{"formula": "Ta4MoS8", "sg": "P63/mmc", "xc": "r²SCAN", "sizes of spin moments (with spin-orbit coupling, Mo) [μB]": 1.51}
{"formula": "KMnThS3", "sg": "Cmcm", "xc": "r²SCAN+rVV10", "sizes of spin moments (with spin-orbit coupling, Mn) [μB]": 3.65, "net spin moment (with spin-orbit coupling) [μB per formula unit]": 4.00}
{"formula": "Hf4CoGe", "sg": "I422", "xc": "r²SCAN", "sizes of spin moments (with spin-orbit coupling, Co) [μB]": 1.26}
{"formula": "Rb2BaNp2S7", "sg": "I4/mmm", "xc": "r²SCAN+rVV10", "sizes of spin moments (with spin-orbit coupling, Np) [μB]": 2.08}